DFT results

Q: What does r²SCAN+rVV10 give for a surface Al atom (bonded to 4 O and F, and to Cl of the adsorbate; 1.7 Å below the adsorbate-free surface's top heavy atom) beside intact adsorbed ZrCl4 on a-Al2O3 (7.2 F/nm²) (adsorbate coverage of 0.90 per nm²) (remark: one small patch, and a learned potential made the glass; the surface is metastable, as it has a lower form; a bond of the surface opens)?
A: The length of the shortest aluminum–oxygen bond is 1.81 Å, the longest Al-O bond distance is 2.19 Å, the bonded Al–F distance is 1.82 Å and the distance from surface Al to the bonded Cl atom of the adsorbate is 2.29 Å.